Relaxed structures from a DFT study of an O vacancy in amorphous In-Ga-Zn oxide (In:Ga:Zn = 1:1:4)

They can include metastable forms and reference structures, such as a clean host or a free molecule. Learned potentials proposed many of the starting structures, and made any amorphous part.

A periodic cell (Ga12In12O83Zn48, charge +2), relaxed in HSE06:
155
Lattice="12.5209 0 0 0 12.5209 0 0 0 12.5209" pbc="T T T"
Zn 12.017 8.173 0.011
Ga 7.533 7.637 0.114
O 8.741 8.993 0.102
O 5.981 4.435 0.155
Zn 7.817 10.64 0.179
Zn 11.229 2.15 0.267
O 3.139 3.642 0.457
O 5.896 8.397 0.479
O 5.444 1.171 0.62
In 9.938 5.316 0.577
Ga 3.784 1.939 0.862
O 8.504 3.799 0.875
In 2.172 9.498 0.895
O 0.478 2.69 1.162
In 1.049 0.511 1.289
O 0.944 5.454 1.302
O 8.182 6.483 1.443
O 0.061 8.643 1.776
O 11.022 11.273 1.92
In 6.765 4.821 2.017
O 1.98 11.273 1.979
O 7.557 11.268 1.968
In 9.367 12.493 2.034
Zn 6.38 0.321 2.08
O 10.509 1.756 2.059
Ga 0 4.204 2.22
O 2.962 8.118 2.207
In 5.011 8.034 2.302
O 10.804 4.826 2.433
Zn 1.284 7.016 2.422
Zn 8.96 2.865 2.543
O 3.268 1.577 2.637
Ga 11.406 9.714 2.733
O 5.293 6.098 2.859
O 7.955 1.202 2.957
Zn 8.353 7.522 3.05
Zn 3.342 11.898 3.153
O 5.298 3.521 3.376
O 9.703 9.149 3.377
O 0.517 0.642 3.46
O 6.73 8.536 3.52
Zn 7.864 10.165 3.492
O 5.109 0.04 3.601
O 8.153 4.294 3.618
Zn 11.471 1.797 3.806
Zn 1.847 2.136 3.795
O 0.398 3.415 3.862
Zn 4.18 5.045 3.94
Ga 4.798 1.861 4.01
Zn 9.925 5.153 4.125
O 0.487 6.652 4.146
O 12.377 10.033 4.278
Ga 0.672 11.652 4.579
O 9.091 6.82 4.683
Zn 8.303 0.897 4.89
Zn 6.754 3.815 4.853
O 4.714 9.842 4.919
O 10.018 1.937 5.011
O 7.698 11.338 5.008
O 2.494 11.59 4.975
Zn 0.35 8.298 5.116
Zn 10.114 8.438 5.083
Zn 5.741 11.458 5.136
O 6.368 1.967 5.207
O 3.315 2.005 5.274
O 2.84 4.836 5.261
In 0.553 4.942 5.312
Zn 5.969 8.554 5.386
O 10.948 4.788 5.817
Zn 3.111 9.842 5.941
O 6.469 5.284 5.984
O 12.492 12.32 6.133
Zn 3.251 0.274 6.346
Zn 8.158 6.304 6.26
Ga 2.806 3.38 6.405
O 1.725 8.6 6.366
Zn 10.166 3.133 6.461
O 11.251 8.047 6.467
O 5.146 0.013 6.748
O 0.96 3.139 6.759
O 8.156 0.692 6.937
Ga 6.41 1.336 6.932
O 4.269 7.395 6.887
O 6.923 7.829 6.865
Zn 8.244 11.206 6.897
Zn 2.471 6.843 6.972
O 0.864 5.815 7.226
Ga 5.696 6.365 7.21
O 10.083 10.604 7.186
Zn 0.523 1.335 7.272
In 11.122 6.173 7.498
Ga 11.666 11.434 7.529
O 9.085 6.141 7.909
O 3.519 10.463 7.873
O 2.308 0.754 7.978
Zn 0.702 8.432 8.123
O 6.816 10.681 8.14
Zn 9.72 0.842 8.218
O 6.176 2.606 8.165
O 9.579 2.781 8.237
O 3.213 3.691 8.157
Zn 10.302 8.926 8.196
O 11.707 0.548 8.515
Zn 3.886 8.666 8.55
O 0.278 10.314 8.458
Zn 5.079 11.51 8.49
Zn 6.988 8.748 8.588
Zn 2.004 11.384 8.608
In 1.153 4.295 8.776
Zn 5.04 3.99 8.903
O 5.976 5.68 8.881
O 11.624 4.788 9.028
O 2.303 7.698 8.977
Zn 7.765 2.815 9.116
O 11.62 7.662 9.057
O 8.778 9.015 9.414
Zn 8.056 5.908 9.483
O 9.166 12.18 9.601
In 3.11 1.817 9.711
O 5.393 8.642 9.763
Zn 7.9 10.812 9.793
O 4.402 0.148 10.031
In 10.403 3.592 10.103
O 1.184 2.591 10.198
O 8.426 4.199 10.347
Zn 0.057 0.771 10.415
Zn 11.922 6.267 10.442
O 1.423 11.733 10.42
Zn 5.532 6.833 10.54
Zn 0.472 10.023 10.521
O 4.45 3.193 10.558
O 1.202 5.441 10.624
Zn 2.337 7.082 10.812
O 7.449 1.678 10.89
O 10.516 1.754 10.961
O 7.409 6.846 11.018
Zn 9.75 8.566 11.025
Ga 9.017 0.715 11.05
Zn 5.882 0.502 11.324
O 3.963 6.177 11.35
O 6.617 11.118 11.262
O 11.32 9.735 11.435
Zn 3.102 11.861 11.448
Zn 5.295 9.628 11.51
O 1.296 8.544 11.711
Zn 7.378 3.396 11.871
Ga 4.344 4.489 11.904
O 10.699 6.887 11.855
O 11.331 4.119 11.99
In 1.174 4.002 12.145
O 3.685 10.273 12.247
O 12.184 0.328 12.322
O 2.597 0.945 12.405
Zn 11.035 11.297 12.443
O 9.209 12.148 12.489
